First-principles data

## silicon dioxide (space group P21, monoclinic), under +4.5% shear between [100] and [010]
non-SCC DFTB (tight binding) results
E_strain: 2.408 meV/atom
shear stress σ_s: 1.233 GPa

## Ga4NP3 (space group P3m1, trigonal), under uniaxial strain of +1% in the [1-100] direction
GFN1-xTB (tight binding) results
E_strain: 0.633 meV/atom
uniaxial stress σ (positive in tension): 0.989 GPa

## Si2C3 (space group C2/m, monoclinic), +2% strain along the [100] axis, no transverse cell relaxation
PET-MAD-S 1.6+D3(BJ) (machine-learned potential) results
E_strain: 5.231 meV/atom
uniaxial stress σ (positive in tension): 8.187 GPa

## Mg2CdZnO4 (space group Pm, monoclinic), under uniaxial strain of +0.8% in the [100] direction
PBEsol+D3 results
E_strain: 0.206 meV/atom
uniaxial stress σ (positive in tension): 0.645 GPa

## ramsdellite-type titania, -1% isotropic strain within the (100) plane
DFT (PBEsol) results
E_strain: 1.774 meV/atom
avg. in-plane stress (+ = tension): -2.388 GPa

## Hf5ZrSn2Ge (space group Amm2, orthorhombic), under uniaxial strain of -2.4% in the [010] direction
SevenNet-0 (machine-learned potential) results
E_strain: 2.264 meV/atom
uniaxial stress σ (positive in tension): -1.363 GPa

## Ti5TaSb2 (space group P-4m2), +2% uniaxial strain along [001]
DFT (PBEsol) results
E_strain: 3.770 meV/atom
uniaxial stress σ (positive in tension): 3.573 GPa

## Ga3Al3P4N2 (space group P3m1, trigonal), -3.6% isotropic strain within the (11-20) plane
r2SCAN meta-GGA results
E_strain: 33.83 meV/atom
avg. in-plane stress (+ = tension): -9.177 GPa

## Cd5Zn2Se2Te5 (space group R3m, rhombohedral), +2.4% strain along the [0001] axis, no transverse cell relaxation
r2SCAN meta-GGA results
E_strain: 4.033 meV/atom
uniaxial stress σ (positive in tension): 1.863 GPa

## Rh6CuNiAl4 (space group I4/mmm), -1.2% biaxial strain in the (001) plane
PET-OMat-S (machine-learned potential) results
E_strain: 3.330 meV/atom
avg. in-plane stress (+ = tension): -3.314 GPa

## Ag6GeSO8 (space group I41/amd, tetragonal), +1% (001) biaxial strain, out-of-plane dimension fixed
MS-PBEl results
E_strain: 0.733 meV/atom
avg. in-plane stress (+ = tension): 1.289 GPa

## ZnSiO3 (space group Ibam), +1% uniaxial strain along [001]
MS1 results
E_strain: 0.922 meV/atom
uniaxial stress σ (positive in tension): 1.900 GPa

## CdZnSnO4 (space group Pmma, orthorhombic), under uniaxial strain of -1% in the [001] direction
DFT (PBEsol) results
E_strain: 0.508 meV/atom
uniaxial stress σ (positive in tension): -1.139 GPa

## Ba2ZnSeO6 (space group Fm-3m, cubic), under uniaxial strain of +1.2% in the [001] direction
r2SCAN meta-GGA results
E_strain: 0.297 meV/atom
uniaxial stress σ (positive in tension): 0.753 GPa

## Mg4La4N4SO3 (space group Cm, monoclinic), +3% isotropic strain within the (001) plane
DFT (PBEsol) results
E_strain: 8.023 meV/atom
avg. in-plane stress (+ = tension): 2.545 GPa

## C2Cl4N3P (space group Cmcm, orthorhombic), -3% strain along the [001] axis, no transverse cell relaxation
PET-OMat-S+D3(BJ) (machine-learned potential) results
E_strain: 1.683 meV/atom
uniaxial stress σ (positive in tension): -1.051 GPa